DFT results

According to r2SCAN-L, the neutral $\mathrm{V_{Pt}}$ defect in orthorhombic ordered PtGe$_{0.5}$Sn$_{0.5}$ in #59 (32-atom supercell) has a near-Fermi-level density of states (DOS, window half-width ≈ 0.4 eV) of 0.399 states/eV per atom.

At the r2SCAN+D3(BJ)-ATM level, the $\mathrm{Ba_{La}}$ defect in orthorhombic La$_2$Pt$_3$GaSi$_4$ in #21 (1 out of 6) shows a near-Fermi-level density of states (DOS, window half-width ≈ 0.4 eV) of 0.329 states/eV per atom.

At the r2SCAN+SOC level, a (110) slab of cubic V$_3$Mo in #225 (6.4 Å slab) (remark: doubtful: it includes the strain energy of another functional's geometry) shows a surface formation energy of 2.79 J m-2.

According to HSE12, SrBiAs in Cmcm (remark: doubtful) has a near-Fermi-level density of states (DOS, window half-width ≈ 0.2 eV) of 0.279 states/eV per atom.

According to DFT (LDA), the $\mathrm{Sn_{Ge}}$ defect (site 7 of 7) in rhombohedral ordered Ge$_{3.5}$Si$_{2.5}$C in #160 (1 out of 21) has a near-Fermi-level density of states (DOS, window half-width ≈ 0.4 eV) of 0.091 states/eV per atom.

According to hybrid DFT (HSE06), a (100) slab of tetragonal ordered In$_{0.2}$Al$_{0.8}$P in #82 (8.8 Å slab) has an electron affinity of 4.95 eV.

According to r2SCAN+SOC, the $\mathrm{Li_{Zn}}$ defect in cubic UNi$_4$Zn in #216 (1 out of 4) has a near-Fermi-level density of states (DOS, window half-width ≈ 0.4 eV) of 1.202 states/eV per atom.

According to hybrid DFT (HSE06), the (110) surface of Ga2SiSe in I-42d (8.0 Å film) has a calculated lowest direct bandgap of 1.769 eV.

At the DFT (r2SCAN) level, the $\mathrm{Hg_{Al}}$ defect (site 6 of 6) in trigonal Ga$_2$Al$_6$N$_7$P in #156 (1 out of 18) (remark: doubtful) shows a substitutional energy of 4.34 eV.

According to DFT (PBEsol), the $\mathrm{Ir_{Pt}}$ defect in rhombohedral Pt$_2$PdSi$_4$ in #166 (1 out of 8) has a near-Fermi-level density of states (DOS, window half-width ≈ 0.4 eV) of 0.329 states/eV per atom.

According to vdW-DF-cx, a (010) slab of monoclinic InAuNiSn in #12 (8.3 Å slab) has a WF of 4.22 eV.

At the DFT (r2SCAN) level, monoclinic TaNbO$_5$ in #11 shows a heat of formation of -3.02 eV atom⁻¹.

According to HISS, tetragonal Ta$_5$TiFe$_2$ in #115 has a cell volume per atom of 15.5 Å3/atom.

According to DFT (PBEsol), a (100) slab of tetragonal Y$_4$SiAs$_2$Se in #119 (14.3 Å slab) has a WF of 3.94 eV.

According to DFT (r2SCAN), F substituting for O in La5B2N4O2 in P-1 (1 in 4) has a substitutional energy of 0.57 eV.

According to DFT (PBEsol), monoclinic Mg$_4$Au$_6$InHg in #10 has a near-Fermi-level density of states (DOS, window half-width ≈ 0.4 eV) of 0.253 states/eV per atom and a frequency of the highest optical mode at Γ in the computed cell of 253.3 cm⁻¹.

According to DFT (PBEsol), the (100) surface of VZnGa2 in I-4m2 (7.3 Å film) (remark: doubtful: the cells may be in different spin or electronic states, so their differences needn't come from the stated change) has a WF of 4.39 eV.

At the hybrid DFT (HSE06) level, the $\mathrm{Sb_{Bi}}$ defect in tetragonal Pt$_5$InBi in #123 (1 out of 4) shows a near-Fermi-level density of states (DOS, window half-width ≈ 0.4 eV) of 0.195 states/eV per atom.

According to r2SCAN+D3(BJ)-ATM, monoclinic CsZnInP$_2$ in #12 has a cell volume per atom of 28.0 Å3/atom.

At the DFT (PBEsol) level, the neutral $\mathrm{V_{P}}$ defect (next to 4 In) in monoclinic In$_5$AlP$_2$As$_4$ in #8 (36-atom supercell) (remark: doubtful: it relaxed to a cell whose proportions differ from the given one's by over 8%) shows a calculated E$_{gap}$ (HOMO-LUMO) of 0.000 eV.

At the DFT (PBEsol) level, a (110) slab of tetragonal RuFe$_2$Al$_3$ in #123 (4.1 Å slab) shows an average nearest-neighbor distance ⟨d$_{NN}$⟩ of 2.496 Å, a film thickness t from the outermost nuclear positions of 2.820 Å and a shortest interatomic distance of 2.486 Å.

At the hybrid DFT (HSE06) level, a (100) slab of triclinic MgTiO$_3$ in #2 (10.0 Å slab) shows an average nearest-neighbor distance ⟨d$_{NN}$⟩ of 1.827 Å, a film thickness t from the outermost nuclear positions of 8.636 Å and a shortest interatomic distance of 1.738 Å.

According to N12-SX, a (110) slab of orthorhombic ordered Cd$_{0.5}$Zn$_{0.5}$S in #31 (6.8 Å slab) has a calculated lowest direct bandgap of 3.045 eV.

At the DFT (r2SCAN) level, the $\mathrm{Te_{Sb}}$ defect (site 1 of 4) in monoclinic Al$_6$NAsSb$_4$ in #5 (with 4.17% tellurium) shows a cell parameter a of 5.783 Å, a lattice constant b of 17.18 Å, a c lattice constant of 5.796 Å, a ⟨d$_{NN}$⟩ (dopant site, 4-fold coordination) of 2.685 Å and a lattice volume change on a per-atom basis of 0.170 %.

According to r2SCAN+SOC, a (001) slab of tetragonal Pd$_4$P in #88 (11.1 Å slab) (remark: doubtful: it includes the strain energy of another functional's geometry) has a surface formation energy of 1.56 J m-2.

At the DFT (r2SCAN) level, a (001) slab of orthorhombic Sr$_3$SeTe$_2$ in #71 (13.8 Å slab) shows an electron affinity of 2.63 eV.

At the DFT (r2SCAN) level, a (100) slab of monoclinic Sr$_3$Mg$_2$Zn$_7$ in #12 (9.3 Å slab) shows an average nearest-neighbor distance ⟨d$_{NN}$⟩ of 2.809 Å, a film thickness t from the outermost nuclear positions of 8.175 Å and a shortest interatomic distance of 2.613 Å.

At the hybrid DFT (HSE06) level, a (110) slab of MnP-type IrSi (7.0 Å slab) shows a near-Fermi-level density of states (DOS, window half-width ≈ 0.2 eV) of 0.302 states/eV per atom.

At the DFT (r2SCAN) level, SrCaAuAsO6 in Cm shows a heat of formation of -1.93 eV atom⁻¹.

According to DFT (LDA), the neutral $\mathrm{V_{Au}}$ defect in tetragonal TiPtAuCu in #119 (32-atom host supercell, chemical potentials taken from the elemental phases) (remark: doubtful: it includes the strain energy of another functional's geometry) has a defect formation energy of 1.94 eV.

According to hybrid DFT (HSE06), a (11$\bar{2}$0) slab of rhombohedral CsO$_3$Br in #160 (9.7 Å slab) has a calculated lowest direct bandgap of 6.161 eV.

At the DFT (r2SCAN) level, orthorhombic PbO$_2$ in #62 shows a cell parameter a of 8.088 Å, a lattice constant b of 3.511 Å and a c lattice constant of 5.632 Å.